Calculated properties

DFT (r2SCAN) gives Cd3 Pt1 (P4/mmm, tetragonal) (remark: doubtful) a Fermi velocity averaged over the Fermi surface of 8.802 10⁵ m/s.
HSEsol gives Ag1 Al2 Au1 (P4/mmm, tetragonal) (remark: doubtful) a Fermi velocity averaged over the Fermi surface of 10.99 10⁵ m/s.
AM05 gives La1 Sc2 Zn1 (P4/mmm, tetragonal) (remark: doubtful) a Fermi velocity averaged over the Fermi surface of 2.780 10⁵ m/s.
HISS predicts that Ag2 Si1 Sn1 (P4/mmm, tetragonal) (at the lattice parameters of Ag2GaSn) (remark: doubtful) has a Fermi velocity averaged over the Fermi surface of 11.99 10⁵ m/s.